Compound & Space group & System & Functional & B$_{0}$ [GPa] \\
\hline
BiCu$_{2}$Mg$_{2}$Sb & P$\bar{4}$m2 & - & r2SCAN & 69 \\
Lu4NO3 & Pm-3m & - & SevenNet-l3i5 (machine-learned potential) & 212 \\
LuCo3CuC & P6/mmm & - & MACE-MPA-0 (machine-learned potential) & 155 \\
AgTiGe$_{2}$ & P4/nmm & - & HSE06 & 117 \\
Al2GeSe & I-42d & - & PBEsol & 60 \\
ZrHfSbP & P$\bar{6}$m2 & - & PET-MAD-S 1.6 (machine-learned potential) & 118 \\
SnNi$_{2}$Zr & P6$_{3}$/mmc & - & SevenNet-l3i5 (machine-learned potential) & 129 \\
RhMn & Pm-3m & - & r2SCAN & 182 \\
Co$_{3}$NP & Cmcm & - & PBEsol & 279 \\
Ni$_{4}$CoPd$_{2}$ & Imm2 & - & EAM (force field) & 157 \\
BiBa$_{4}$Te$_{2}$I & I4/mmm & - & r2SCAN & 27 \\
CaAlNO & Pca21 & - & SevenNet-l3i5 (machine-learned potential) & 119 \\
MoMnIrGe & F-43m & - & SevenNet-l3i5 (machine-learned potential) & 207 \\
Ba3Sc4O9 & R-3 & - & MACE-MPA-0 (machine-learned potential) & 120 \\
Cs2MgSnSe4 & I-42m & - & PBEsol & 21 \\
Cd$_{2}$NiY$_{3}$ & P$\bar{3}$m1 & - & MACE-MPA-0 (machine-learned potential) & 62 \\
In$_{5}$N$_{3}$As$_{2}$ & R3m & - & MACE-MPA-0 (machine-learned potential) & 75 \\
AgScGe$_{2}$ & P4/nmm & - & HSE06 & 90 \\
LiAu$_{8}$ & I4/mmm & - & MACE-MPA-0 (machine-learned potential) & 119 \\
Ti$_{2}$S$_{3}$Te & P3m1 & - & rVV10 & 39 \\
Al$_{3}$RhHg$_{2}$ & R$\bar{3}$m & P = 10 GPa & PET-OMat-S (machine-learned potential) & 137 \\
Al$_{6}$GaBN$_{8}$ & P3m1 & - & PBEsol & 208 \\
Rh$_{2}$MoTi$_{3}$ & P$\bar{3}$m1 & - & MACE-MPA-0 (machine-learned potential) & 211 \\
Ag$_{3}$Au$_{8}$ & C2/m & - & PBEsol & 159 \\